Computed values

r2SCAN run on rubidium potassium mercury oxide Rb4K2Hg2O (C2/m) finished: spin polarization at the Fermi level = -3 %
r2SCAN run on Sr4IrBi (C2/c) finished: spin polarization at the Fermi level = -10 %